First-principles data

the reaction Ru(dmpd)* → Ru(CH3C(CH2)CC(CH2)CH3)* + H* on Ru(10-11) (dmpd: 2,4-dimethylpentadienyl) was studied in rev-vdW-DF2 (remark: this method missed its lab check), where its ETS − EIS, with the adsorbed reactant as initial state equals 0.80 eV.
Within r²SCAN+rVV10//rev-vdW-DF2, the reaction Mo(N(CH3)2)4* → Mo(N(CH3)2)3* + N(CH3)2* on Mo(110) precovered with 9.1 NH per nm² (1.75 nm² cell) (remark: the same calculation in rev-vdW-DF2 missed its lab check on clean surfaces' barriers; the layer rearranges into a higher form than its reference, and a lower one may exist; the barrier may be too high, as the path starts above the reactants' lowest state) is found to have an ETS − EIS, with the adsorbed reactant as initial state of 0.63 eV.
the reaction ring-C6* → chain-C6* on Al-terminated θ-CuAl2(001) (chain-C6: a chain of bare carbon atoms, ring-C6: a ring of bare carbon atoms) was studied in rev-vdW-DF2 (remark: this method missed its lab check; the surface itself rearranges), where its ETS − EIS, with the adsorbed reactant as initial state equals 1.25 eV.
the elementary step CO2* → CO* + O* on CO-precovered Rh(111) (6.0 CO/nm²) (periodic surface cell of 1.01 square nanometres) was studied in RPBE//rev-vdW-DF2 (remark: the reactant is unbound in this method, so this means little), where its ETS − EIS, with the adsorbed reactant as initial state equals 1.31 eV.
Within r²SCAN+rVV10//rev-vdW-DF2, the MoSi2(112) surface reaction SiI4* → SiI3* + I* (tetragonal structure, Si-terminated slab, 7.3 at./nm² of preadsorbed Si) (periodic surface cell of 1.24 square nanometres) (remark: the same calculation in rev-vdW-DF2 missed its lab check on clean surfaces' barriers; the search may have missed a lower arrangement of the layer) is found to have an ETS − EIS, with the adsorbed reactant as initial state of 0.55 eV and an apparent activation energy relative to the gas-phase reactant of -0.32 eV.
the reaction AlCl2* → AlCl* + Cl* on Al/Sc-terminated Al3Sc(111) was studied in RPBE//rev-vdW-DF2, where its ETS − EIS, with the adsorbed reactant as initial state equals 0.17 eV.
Within RPBE//rev-vdW-DF2, Cl loss from SiHCl* to give SiH* and Cl* on Si-terminated C49-TiSi2(021) (a axis shortest, b axis longest) is found to have an ETS − EIS, with the adsorbed reactant as initial state of 0.32 eV.
dissociation of adsorbed cyclo[C(CH2CH3)(SiCl2)CHCHCHCH] into cyclo[C(CH2CH3)(SiCl)CHCHCHCH]* and Cl* on Ni/Si-terminated NiSi(111) was studied in RPBE//rev-vdW-DF2 (remark: the saddle has no imaginary mode on a rigid slab; the barrier may be too low, as DFT didn't follow the whole path), where its ETS − EIS, with the adsorbed reactant as initial state equals 0.19 eV.
Within rev-vdW-DF2, the dissociation of Mo(NH2)Cl* into MoCl* and NH2* on Mo/N-terminated β-Mo2N(001) (remark: this method missed its lab check; the program warned about an electronic state) is found to have an ETS − EIS, with the adsorbed reactant as initial state of 1.18 eV.
the reaction SiICH3* → CH3* + SiI* on Si-terminated tetragonal WSi2(112) was studied in r²SCAN+rVV10//rev-vdW-DF2 (remark: the same calculation in rev-vdW-DF2 missed its lab check; the surface itself rearranges; a much lower path may exist), where its ETS − EIS, with the adsorbed reactant as initial state equals 1.28 eV.
the reaction Si(CH3)(OCH(CH2N(CH3)2)(CH3))* → dmap* + SiCH3* on Cu(111) (dmap: 1-dimethylamino-2-propoxide) was studied in RPBE//rev-vdW-DF2, where its ETS − EIS, with the adsorbed reactant as initial state equals 1.40 eV.
the surface reaction Ta(NH)I(a) → TaNI(a) + H(a) on the N termination of ε-TaN(10-11) was studied in rev-vdW-DF2 (remark: this method missed its lab check), where its ETS − EIS, with the adsorbed reactant as initial state equals 0.78 eV.
Within optB88-vdW//rev-vdW-DF2, IrF* dissociation to Ir* + F* at the Al/Ir-terminated IrAl(110) surface (remark: the same calculation in rev-vdW-DF2 missed its lab check) is found to have an ETS − EIS, with the adsorbed reactant as initial state of 1.00 eV.
the decomposition SiF4* → SiF3* + F* over Ni-terminated δ-Ni2Si(100), indexed with b < a < c was studied in RPBE//rev-vdW-DF2 (remark: the reactant is unbound in this method, so this means little), where its ETS − EIS, with the adsorbed reactant as initial state equals 1.12 eV.
Within rev-vdW-DF2, the reaction AlH(CH3)F* → AlHF* + CH3* on Al-terminated γ-TiAl(110) (remark: this method missed its lab check) is found to have an ETS − EIS, with the adsorbed reactant as initial state of 0.82 eV and an apparent activation energy relative to the gas-phase reactant of -1.04 eV.
Within optB88-vdW//rev-vdW-DF2, the reaction BH2N(C(CH3)(NCH3))(CH3)* → Me-amd* + BH2* on Ir(111) (Me-amd: N,N'-dimethylacetamidinate) (remark: the same calculation in rev-vdW-DF2 missed its lab check; a bond is so stretched that an adsorbate may be little more than its pieces; only an estimate, as no saddle converged; further bonds break past the saddle) is found to have an ETS − EIS, with the adsorbed reactant as initial state of 0.73 eV.
CH2(a) → CH(a) + H(a) on the Si-terminated (111) face of CoSi2 was studied in rev-vdW-DF2 (remark: this method missed its lab check), where its ETS − EIS, with the adsorbed reactant as initial state equals 1.67 eV.
CHNH* decomposition to CH* + NH* on an Si-terminated MnP-type RhSi(011) slab with axes labelled so that b < a < c was studied in r²SCAN+rVV10//rev-vdW-DF2 (remark: the same calculation in rev-vdW-DF2 missed its lab check), where its ETS − EIS, with the adsorbed reactant as initial state equals 1.88 eV.
the reaction Al(CH3)(Cp)* → Al(Cp)* + CH3* on Al/Ni-terminated NiAl(110) was studied in optB88-vdW//rev-vdW-DF2 (remark: the same calculation in rev-vdW-DF2 missed its lab check), where its ETS − EIS, with the adsorbed reactant as initial state equals 0.34 eV.
SiI2CH3(a) → SiICH3(a) + I(a) on the Si-terminated (10-12) face of TaSi2 was studied in rev-vdW-DF2 (remark: this method missed its lab check), where its ETS − EIS, with the adsorbed reactant as initial state equals 0.11 eV.
the reaction SiCl2F* → SiCl2* + F* on Si-terminated NiSi2(111) was studied in r²SCAN+rVV10//rev-vdW-DF2 (remark: the same calculation in rev-vdW-DF2 missed its lab check), where its ETS − EIS, with the adsorbed reactant as initial state equals 1.18 eV.
the cleavage of one H atom from adsorbed CH3NC to form CH2NC* and H* on the Sc/Si termination of ScSi(010) (axes chosen so that c < a < b) was studied in r²SCAN+rVV10//rev-vdW-DF2 (remark: the same calculation in rev-vdW-DF2 missed its lab check), where its ETS − EIS, with the adsorbed reactant as initial state equals 1.10 eV.
the reaction Si2H6* → 2 SiH3* on Si-terminated ZrSi2(021) (axes c < a < b) was studied in optB88-vdW//rev-vdW-DF2 (remark: the same calculation in rev-vdW-DF2 missed its lab check; a pose with a barely broken bond is lower; DFT didn't follow the whole path), where its ETS − EIS, with the adsorbed reactant as initial state equals 0.10 eV.
Within RPBE//rev-vdW-DF2, CNH2* → NH2* + C* on Ru/Si-terminated RuSi(110) (CsCl structure) (remark: the surface itself rearranges) is found to have an ETS − EIS, with the adsorbed reactant as initial state of 1.34 eV.